| Crystal | Symmetry | Theory | Remark | ΔEf [eV/atom] | experimental value |
|---|---|---|---|---|---|
| monoclinic C2H4N2S2 | #14 | HSE06+D3(BJ) | doubtful: it includes the strain energy of another functional's geometry | 0.0 | - |
| USb | Fm-3m | rVV10 | - | -0.3 | formation enthalpy -138.5 kJ/mol (298.15 K, direct reaction calorimetry) |
| trigonal Ag2BaC2O6 | #147 | LDA | doubtful: it includes the strain energy of another functional's geometry | -1.5 | - |
| Hf2Cr3Si | P63/mmc | r²SCAN | - | -0.2 | - |
| Y2Pt4ZnPb3 | P-4m2 | mBEEF | doubtful: it includes the strain energy of another functional's geometry | -0.6 | - |
| LaYLiAl | P4mm | HSE | doubtful: it includes the strain energy of another functional's geometry | -0.3 | - |
| tetragonal Al3As4In2Sb | #119 | PET-MAD-S 1.6 (machine-learned potential) | - | -0.4 | - |
| rhombohedral Fe3NiZr2 | #166 | GGA-PBEsol | not the ground state | -0.3 | - |
| orthorhombic Ba2BiO9ScSn2 | #65 | LDA | doubtful: it includes the strain energy of another functional's geometry | -2.5 | - |
| orthorhombic NiSc3 | #63 | PET-OMat-S (machine-learned potential) | - | -0.3 | - |
| monoclinic AsCu3S4 | #7 | r²SCAN | - | -0.2 | AsCu3S4 (enargite, Pmn21): formation enthalpy -179 kJ/mol, or -0.2319 eV/atom (298.15 K) |
| cubic BaIn3 | #221 | LDA | - | -0.3 | - |
| Rh2CoPtAl4 | R-3m | rev-vdW-DF2 | doubtful: it includes the strain energy of another functional's geometry | -0.9 | - |
| orthorhombic Al4Au2La2PdPt | #38 | PET-OMat-S (machine-learned potential) | - | -0.9 | - |
| hexagonal Sb4Zr5 | #193 | GGA-PBEsol | - | -0.8 | - |
| cubic Ba2CuPtZn6 | #225 | SevenNet-l3i5 (machine-learned potential) | - | -0.2 | - |